First-principles data

Formula, Case, Method, Remark, Result
unsupported (001) nanosheet comprising 6 cationic layers of orthorhombic Pca21-HfO2, "c as the polar axis, each termination takes up 2 NH3 per cell of area 26 Å², terminations named for their as-cleaved polarity", r2SCAN+rVV10, "not checked against measurements; the film left that phase as it relaxed, and what it became depends on the search", cation layer 1 effective coordination number (layers numbered from the +P face) 6.6; cation layer 2 effective coordination number (layers numbered from the +P face) 6.8; cation layer 3 effective coordination number (layers numbered from the +P face) 6.8; cation layer 4 effective coordination number (layers numbered from the +P face) 6.8; cation layer 5 effective coordination number (layers numbered from the +P face) 6.8; cation layer 6 effective coordination number (layers numbered from the +P face) 6.6
a free-standing (100) film of 6 cation layers cut from monoclinic (P21/c) ZrO2, with 1 NH3 taken up on each face per 28 Å² cell, r2SCAN+rVV10, not checked against measurements, "effective co-ordination number of cation layer 1, counting inwards from each face and averaging the two 5.8; effective co-ordination number of cation layer 2, counting inwards from each face and averaging the two 6.7; effective co-ordination number of cation layer 3, counting inwards from each face and averaging the two 6.7"